DFT results

DFT-r2SCAN predicts that WCrMnAl (F-43m, No. 216) has an absorptive part of the interband relative permittivity at 0.5 eV of 18, an absorptive part of the interband relative permittivity at 0.75 eV of 18, an absorptive part of the interband relative permittivity at 1 eV of 11, an absorptive part of the interband relative permittivity at 1.25 eV of 11, an absorptive part of the interband relative permittivity at 1.5 eV of 17 and an absorptive part of the interband relative permittivity at 2 eV of 24. DFT-r2SCAN gives Ag5Zn3 (Cmmm, No. 65) an absorptive part of the interband relative permittivity at 0.5 eV of 67, an absorptive part of the interband relative permittivity at 0.75 eV of 34, an absorptive part of the interband relative permittivity at 1 eV of 13, an absorptive part of the interband relative permittivity at 1.25 eV of 5.4, an absorptive part of the interband relative permittivity at 1.5 eV of 3.3 and an absorptive part of the interband relative permittivity at 2 eV of 5.0. DFT-r2SCAN gives Y3Al (P63/mmc, No. 194) an absorptive part of the interband relative permittivity at 0.5 eV of 52, an absorptive part of the interband relative permittivity at 0.75 eV of 26, an absorptive part of the interband relative permittivity at 1 eV of 26, an absorptive part of the interband relative permittivity at 1.25 eV of 29, an absorptive part of the interband relative permittivity at 1.5 eV of 25 and an absorptive part of the interband relative permittivity at 2 eV of 16. DFT-r2SCAN gives VCrRhIr (Pmmm, No. 47) an absorptive part of the interband relative permittivity at 0.5 eV of 74, an absorptive part of the interband relative permittivity at 0.75 eV of 68, an absorptive part of the interband relative permittivity at 1 eV of 72, an absorptive part of the interband relative permittivity at 1.25 eV of 65, an absorptive part of the interband relative permittivity at 1.5 eV of 54 and an absorptive part of the interband relative permittivity at 2 eV of 40. DFT-r2SCAN predicts that TaRh2 (Pnma, No. 62) has an absorptive part of the interband relative permittivity at 3 eV of 24 and an absorptive part of the interband relative permittivity at 5 eV of 16. DFT-r2SCAN predicts that ScIrZn (P-62m, No. 189) has an absorptive part of the interband relative permittivity at 0.5 eV of 50, an absorptive part of the interband relative permittivity at 0.75 eV of 55, an absorptive part of the interband relative permittivity at 1 eV of 32, an absorptive part of the interband relative permittivity at 1.25 eV of 31, an absorptive part of the interband relative permittivity at 1.5 eV of 35 and an absorptive part of the interband relative permittivity at 2 eV of 11. DFT-r2SCAN gives Pd3Cu2In (Cmmm, No. 65) an absorptive part of the interband relative permittivity at 0.5 eV of 34, an absorptive part of the interband relative permittivity at 0.75 eV of 20, an absorptive part of the interband relative permittivity at 1 eV of 21, an absorptive part of the interband relative permittivity at 1.25 eV of 21, an absorptive part of the interband relative permittivity at 1.5 eV of 19 and an absorptive part of the interband relative permittivity at 2 eV of 16. DFT-r2SCAN predicts that ZrRuSn (P-62m, No. 189) has an absorptive part of the interband relative permittivity at 3 eV of 22 and an absorptive part of the interband relative permittivity at 5 eV of 11. DFT-r2SCAN predicts that Rh2GaP (P21/c, No. 14) has an absorptive part of the interband relative permittivity at 0.5 eV of 32, an absorptive part of the interband relative permittivity at 0.75 eV of 32, an absorptive part of the interband relative permittivity at 1 eV of 17, an absorptive part of the interband relative permittivity at 1.25 eV of 17, an absorptive part of the interband relative permittivity at 1.5 eV of 17 and an absorptive part of the interband relative permittivity at 2 eV of 18. DFT-r2SCAN predicts that PuAu2Si2 (I4/mmm) has an absorptive part of the interband relative permittivity at 3 eV of 14 and an absorptive part of the interband relative permittivity at 5 eV of 8.0. DFT-r2SCAN gives Cr2MnAl (Immm) an absorptive part of the interband relative permittivity at 0.5 eV of 18, an absorptive part of the interband relative permittivity at 0.75 eV of 29, an absorptive part of the interband relative permittivity at 1 eV of 29, an absorptive part of the interband relative permittivity at 1.25 eV of 29, an absorptive part of the interband relative permittivity at 1.5 eV of 24 and an absorptive part of the interband relative permittivity at 2 eV of 17. DFT-r2SCAN gives SrLa3Mg4 (Pmmm, No. 47) an absorptive part of the interband relative permittivity at 0.5 eV of 57, an absorptive part of the interband relative permittivity at 0.75 eV of 38, an absorptive part of the interband relative permittivity at 1 eV of 33, an absorptive part of the interband relative permittivity at 1.25 eV of 30, an absorptive part of the interband relative permittivity at 1.5 eV of 22 and an absorptive part of the interband relative permittivity at 2 eV of 15. DFT-r2SCAN predicts that Cu4Au2Ga (Cmmm) has an absorptive part of the interband relative permittivity at 3 eV of 9.3 and an absorptive part of the interband relative permittivity at 5 eV of 5.3. DFT-r2SCAN predicts that Sc7Au2Te2 (Imm2, No. 44) has an absorptive part of the interband relative permittivity at 3 eV of 9.9 and an absorptive part of the interband relative permittivity at 5 eV of 6.7. DFT-r2SCAN predicts that CuAu5Zn8 (I-4, No. 82) has an absorptive part of the interband relative permittivity at 0.5 eV of 184, an absorptive part of the interband relative permittivity at 0.75 eV of 97, an absorptive part of the interband relative permittivity at 1 eV of 62, an absorptive part of the interband relative permittivity at 1.25 eV of 42, an absorptive part of the interband relative permittivity at 1.5 eV of 31 and an absorptive part of the interband relative permittivity at 2 eV of 19. DFT-r2SCAN predicts that BaY4Al5 (P4/mmm) has an absorptive part of the interband relative permittivity at 0.5 eV of 32, an absorptive part of the interband relative permittivity at 0.75 eV of 17, an absorptive part of the interband relative permittivity at 1 eV of 23, an absorptive part of the interband relative permittivity at 1.25 eV of 27, an absorptive part of the interband relative permittivity at 1.5 eV of 34 and an absorptive part of the interband relative permittivity at 2 eV of 26. DFT-r2SCAN gives Pd2P (Pnma) an absorptive part of the interband relative permittivity at 3 eV of 10 and an absorptive part of the interband relative permittivity at 5 eV of 7.0. DFT-r2SCAN predicts that VFePd6 (P4/mmm, No. 123) has an absorptive part of the interband relative permittivity at 0.5 eV of 53, an absorptive part of the interband relative permittivity at 0.75 eV of 60, an absorptive part of the interband relative permittivity at 1 eV of 57, an absorptive part of the interband relative permittivity at 1.25 eV of 58, an absorptive part of the interband relative permittivity at 1.5 eV of 60 and an absorptive part of the interband relative permittivity at 2 eV of 29. DFT-r2SCAN predicts that La3Pt4P4 (Immm, No. 71) has an absorptive part of the interband relative permittivity at 3 eV of 10 and an absorptive part of the interband relative permittivity at 5 eV of 8.2. DFT-r2SCAN gives Y4ZnAl12 (Im-3m, No. 229) an absorptive part of the interband relative permittivity at 0.5 eV of 102, an absorptive part of the interband relative permittivity at 0.75 eV of 43, an absorptive part of the interband relative permittivity at 1 eV of 46, an absorptive part of the interband relative permittivity at 1.25 eV of 35, an absorptive part of the interband relative permittivity at 1.5 eV of 35 and an absorptive part of the interband relative permittivity at 2 eV of 36. DFT-r2SCAN predicts that La2Rh3ZnSi4 (P-4m2, No. 115) has an absorptive part of the interband relative permittivity at 0.5 eV of 74, an absorptive part of the interband relative permittivity at 0.75 eV of 44, an absorptive part of the interband relative permittivity at 1 eV of 32, an absorptive part of the interband relative permittivity at 1.25 eV of 29, an absorptive part of the interband relative permittivity at 1.5 eV of 17 and an absorptive part of the interband relative permittivity at 2 eV of 12. DFT-r2SCAN gives Ca5Ga4 (C2/m, No. 12) an absorptive part of the interband relative permittivity at 0.5 eV of 59, an absorptive part of the interband relative permittivity at 0.75 eV of 30, an absorptive part of the interband relative permittivity at 1 eV of 16, an absorptive part of the interband relative permittivity at 1.25 eV of 20, an absorptive part of the interband relative permittivity at 1.5 eV of 22 and an absorptive part of the interband relative permittivity at 2 eV of 15. DFT-r2SCAN gives ZrRuAs (Pnma) an absorptive part of the interband relative permittivity at 0.5 eV of 21, an absorptive part of the interband relative permittivity at 0.75 eV of 15, an absorptive part of the interband relative permittivity at 1 eV of 15, an absorptive part of the interband relative permittivity at 1.25 eV of 31, an absorptive part of the interband relative permittivity at 1.5 eV of 29 and an absorptive part of the interband relative permittivity at 2 eV of 20. DFT-r2SCAN gives In5Se (P4/mmm) an absorptive part of the interband relative permittivity at 3 eV of 9.4 and an absorptive part of the interband relative permittivity at 5 eV of 3.1. DFT-r2SCAN predicts that WPd6Ag (P4/mmm) has an absorptive part of the interband relative permittivity at 0.5 eV of 35, an absorptive part of the interband relative permittivity at 0.75 eV of 47, an absorptive part of the interband relative permittivity at 1 eV of 48, an absorptive part of the interband relative permittivity at 1.25 eV of 52, an absorptive part of the interband relative permittivity at 1.5 eV of 48 and an absorptive part of the interband relative permittivity at 2 eV of 41. DFT-r2SCAN predicts that Ru2Al9 (P21/c, No. 14) has an absorptive part of the interband relative permittivity at 0.5 eV of 61, an absorptive part of the interband relative permittivity at 0.75 eV of 34, an absorptive part of the interband relative permittivity at 1 eV of 29, an absorptive part of the interband relative permittivity at 1.25 eV of 24, an absorptive part of the interband relative permittivity at 1.5 eV of 22 and an absorptive part of the interband relative permittivity at 2 eV of 21. DFT-r2SCAN gives Zr2Pd3 (Cmcm, No. 63) an absorptive part of the interband relative permittivity at 3 eV of 13 and an absorptive part of the interband relative permittivity at 5 eV of 13. DFT-r2SCAN gives La2MgAg3Al4 (P-4m2, No. 115) an absorptive part of the interband relative permittivity at 3 eV of 9.2 and an absorptive part of the interband relative permittivity at 5 eV of 7.0. DFT-r2SCAN predicts that BaPd3Rh4O12 (Im-3) has an absorptive part of the interband relative permittivity at 0.5 eV of 28, an absorptive part of the interband relative permittivity at 0.75 eV of 10, an absorptive part of the interband relative permittivity at 1 eV of 5.2, an absorptive part of the interband relative permittivity at 1.25 eV of 2.6, an absorptive part of the interband relative permittivity at 1.5 eV of 5.3 and an absorptive part of the interband relative permittivity at 2 eV of 6.4. DFT-r2SCAN predicts that ZrV2Mo (Immm, No. 71) has an absorptive part of the interband relative permittivity at 0.5 eV of 99, an absorptive part of the interband relative permittivity at 0.75 eV of 54, an absorptive part of the interband relative permittivity at 1 eV of 35, an absorptive part of the interband relative permittivity at 1.25 eV of 25, an absorptive part of the interband relative permittivity at 1.5 eV of 29 and an absorptive part of the interband relative permittivity at 2 eV of 27. DFT-r2SCAN predicts that Y3Ni2PdIn3 (P-62m, No. 189) has an absorptive part of the interband relative permittivity at 3 eV of 13 and an absorptive part of the interband relative permittivity at 5 eV of 6.2. DFT-r2SCAN gives Sc5Rh6In (Cmmm, No. 65) an absorptive part of the interband relative permittivity at 0.5 eV of 79, an absorptive part of the interband relative permittivity at 0.75 eV of 53, an absorptive part of the interband relative permittivity at 1 eV of 48, an absorptive part of the interband relative permittivity at 1.25 eV of 32, an absorptive part of the interband relative permittivity at 1.5 eV of 21 and an absorptive part of the interband relative permittivity at 2 eV of 12.